Task: estimate the Tersoff (force field) result for ordered Si0.5Ge0.5 (space group P63mc, No. 186) (biaxial ε∥ = -1.5%, (11-20) plane).
Answer: lowest optical phonon at the zone centre (negative if imaginary) 71.95 cm⁻¹

Q: What does MACE-MPA-0 (machine-learned potential) give for ZnCuO2 (space group P3m1, No. 156)?
A: The lowest optical phonon at the zone centre (negative if imaginary) is 35.57 cm⁻¹.

Task: estimate the DFT (PBEsol) result for 4H-ZnSe (space group P63mc, No. 186) (+3.6% biaxial strain in (0001), no Poisson relaxation).
Answer: lowest optical phonon at the zone centre (negative if imaginary) 39.74 cm⁻¹

Q: What does PET-OMat-S (machine-learned potential) give for ordered GaSb0.2As0.8 (space group R3m, No. 160)?
A: The lowest optical phonon at the zone centre (negative if imaginary) is 38.10 cm⁻¹.